Compound & Symmetry & Case & Functional & Remark & Formation energy E$_{f}$ [eV] \\
\hline
Bi$_{2}$GaHf$_{6}$ & P$\bar{6}$2m & neutral vacancy on the Hf sublattice (11-fold site), supercell size: 27 atoms, reference: pure elements & OFR2 & doubtful: it includes the strain energy of another functional's geometry & 1.88 \\
Ti$_{3}$WZrC$_{5}$ & R3m & neutral W on the Zr site, supercell size: 40 atoms, reference: pure elements & PET-OMAD-S (machine-learned potential) & - & 0.98 \\
Al$_{2}$In$_{5}$As$_{7}$ & I$\bar{4}$m2 & neutral In on the Al site, supercell size: 28 atoms, reference: pure elements & DFT (r2SCAN) & - & 0.41 \\
Al$_{3}$Ga$_{3}$ScN$_{7}$ & Cm & neutral vacancy on the Al sublattice (site 3 of 3), supercell size: 42 atoms, reference: pure elements & DFT (r2SCAN) & - & 9.29 \\
BiSc$_{2}$Te & R3m & neutral vacancy on the Te sublattice, supercell size: 28 atoms, reference: pure elements & MACE-MPA-0 (machine-learned potential) & - & 3.63 \\
BaAu2O2 & I41/amd & neutral Ba vacancy, 30-atom cell, from the pure elements & DFT (r2SCAN) & - & 6.46 \\
PtHfSc & Pnma & neutral Sc on the Pt site, supercell size: 24 atoms, reference: pure elements & DFT (r2SCAN) & - & 5.13 \\
AuPd$_{2}$Ca$_{4}$ & R$\bar{3}$m & neutral vacancy on the Pd sublattice, supercell size: 28 atoms, reference: pure elements & OFR2 & doubtful: it includes the strain energy of another functional's geometry & 1.47 \\
In$_{8}$NiMg$_{2}$ & P4/mmm & neutral interstitial B, supercell size: 33 atoms, reference: pure elements & DFT (PBEsol) & - & 1.87 \\
SrAs$_{2}$S$_{4}$ & P1 & neutral vacancy on the S sublattice (site 3 of 4), supercell size: 35 atoms, reference: pure elements & MACE-MPA-0 (machine-learned potential) & - & 0.70 \\
Zn$_{6}$HfSc$_{2}$ & P6/mmm & neutral Sc on the Zn site, supercell size: 27 atoms, reference: pure elements & hybrid DFT (HSE06) & doubtful: it includes the strain energy of another functional's geometry & 1.42 \\
SnCaK$_{2}$O$_{4}$ & P2/m & neutral vacancy on the K sublattice (site 1 of 2), supercell size: 32 atoms, reference: pure elements & DFT (LDA) & doubtful: it includes the strain energy of another functional's geometry & 3.56 \\